Computed values

According to PBE0-D3(BJ), gaseous Ru(PF3)5 has a d$_{min}$(Ru-P), centre to ligand of 2.220 Å, a max. Ru-P bond length in the coordination sphere of the central Ru of 2.235 Å, a q(Ru) from IAO population analysis, central atom of -0.30 e and a Bader charge on the central Ru of -0.12 e.